| Compound | Space group | System | Method | Remark | Result |
|---|---|---|---|---|---|
| 2H-MoS2 | P63/mmc | C on S's site next to Re on Mo's site, 2H polytype, at the measured lattice, charge 0, Cs symmetry, local vibrational mode: the highest of 3 | r²SCAN | - | change in harmonic wavenumber when the defect's carbon-12 atom is replaced by carbon-13 -22.0 1/cm |
| wurtzite GaN with Li on 4.17% of the cation sites and Ta on 4.17% of the cation sites | - | stress-free, one quasi-random Ga44Li2Ta2N48 cell | HSE | not checked against measurements | longitudinal acoustic velocity along c (open circuit) 7.66 km s⁻¹ |
| O interstitial in amorphous In-Ga-O (In:Ga = 1:1) | - | site where the 0 charge state forms a peroxide anion, one O coordinated to three In at 2.26, 2.31 and 2.41 Å, the other to two In at 2.16 and 2.30 Å | HSE | a learned potential made the glass; not checked against measurements, and a related check on crystals missed; a single hole may be bound too weakly; one site in one model; a lower form of another sort isn't counted | effective correlation energy U -0.94 eV |
| diamond-cubic Ge | Fd-3m | N on Ge's site next to a vacancy of Ge, at the measured lattice, charge -1, atom: Ge with 1 N at 1.95 Å and 3 Ge at 2.47 to 2.53 Å, 2.0 Å from the defect | PBEsol ΔSCF on r²SCAN geometries | such values missed their lab check; the ground state's spin is unsure; one k-point can split like atoms by about 0.3 eV; less sure, as charge may have moved towards the hole | Ge 2p XPS chemical shift relative to the defect-free host 0.23 eV |
| MgCl2(10-14) | - | ligand transfer Cl* + Si(CH3)3(NMe2) → NMe2* + SiCl(CH3)3, which hands NMe2 to a top Mg atom (originally bonded to 5 Cl), 1.56 nm² cell | rev-vdW-DF2//r²SCAN+rVV10 | not checked against measurements; includes a rearrangement after desorption | energy of the desorbed gaseous product relative to its adsorbed state -0.69 eV |
| a-In–Ga–Zn–O with cation ratio In:Ga:Zn = 1:4:1 | - | O vacancy with one H 4.3 Å away (charge 0; as H on metal; the missing O was bonded to 3 Ga; the metals nearest to the vacant site are Ga at 1.7 Å, Zn at 2.0 Å, In at 2.1 Å, Ga at 3.1 Å and Zn at 3.4 Å) | LAK on r²SCAN geometries | not checked against measurements; a learned potential made the glass; this form is never the stable one in HSE06 | rms width of the whole ESR spectrum from In, Ga and H hyperfine coupling 110.0 mT; rms width of the whole ESR spectrum from In, Ga and H hyperfine coupling with the dominant nucleus omitted 73.9 mT; participation ratio P of the spin distribution (~170-atom cell, whole cell = 1) 0.042 |
| HfSiO4 | I41/amd | Si on Hf's site next to a vacancy of O, charge +1, spin 1/2, about Cs symmetry, nucleus: O with 1 Si at 1.59 Å and 1 Hf at 2.00 Å, 3.51 Å from the atom with the most spin, mean of 2 alike | HSE | this charge is never the stable one | principal component of A(¹⁷O) with the smallest absolute value -3.07 MHz; ¹⁷O principal hyperfine coupling constant (middle by magnitude) -3.13 MHz; oxygen-17 hyperfine interaction tensor eigenvalue farthest from zero -7.82 MHz; A_iso^core(¹⁷O) 1.06 MHz |
| Mo3Al | Pm-3n, no. 223 | Ge dopant on an Al site (GeAl), chemical-potential range limited by precipitation of the pure elements or by vacancies forming spontaneously, without other compounds as competing phases | PBEsol on r²SCAN geometries | not checked against measurements | dissolution energy of Ge from bulk Ge (Mo-rich) -0.88 eV; dissolution energy of Ge from bulk Ge (Al-rich) 0.08 eV |
| Mn diffusion along the Σ11 (113)[1-10] symmetric tilt grain boundary in fcc Ir | - | - | RPBE | the same calculation in r2SCAN missed its lab check | activation enthalpy of diffusion in the [1-10] direction, including any defect formation enthalpy 2.48 eV; activation enthalpy of diffusion in the [33-2] direction, including any defect formation enthalpy 3.54 eV; activation energy difference relative to bulk diffusion, along the easiest direction -1.51 eV; ΔQ + E_seg for the direction of lowest activation energy, with ΔQ = Qgb − Q_bulk -1.58 eV |
| GaN | - | Be–Mn complex (BeGa–MnGa), charge -1, spin 2, about Cs symmetry, nucleus: Ga with 4 N at 1.95 to 1.96 Å, 3.18 Å from the atom with the most spin | r²SCAN on HSE06 geometries | the isotropic part lacks core polarization; in a test radical the isotropic part was over 25% off the all-electron value | isotropic hf interaction constant a of ⁶⁹Ga 12.2 MHz; b(⁶⁹Ga) (axial hf term, A∥ = a + 2b) 0.70 MHz |
| gaseous SnMe2(NMe2) | - | name: (dimethylamido)dimethyltin | ωB97M-V//ωB97X-D3(BJ) | - | contribution of tin 5p atomic orbitals to the molecular orbital that loses an electron on vertical ionization 41 %; contribution of nitrogen 2p atomic orbitals to the molecular orbital that loses an electron on vertical ionization 19 %; contribution of tin 5s atomic orbitals to the molecular orbital that loses an electron on vertical ionization 15 %; contribution of hydrogen 1s atomic orbitals to the molecular orbital that loses an electron on vertical ionization 7 % |
| IrSi | Pnma, no. 62 | Zr diffusion via vacancies, replacing iridium, paired with an iridium vacancy, b the shortest and c the longest axis | r²SCAN | - | net Bader charge of the Zr atom in the transition state 1.48 e; Zr magnetic moment at the saddle point 0 μ_B; defect relaxation volume in the saddle-point configuration 11.8 Å^3; shortest Zr–Si separation in the transition-state geometry 2.38 Å; shortest Zr–Ir separation in the transition-state geometry 3.00 Å |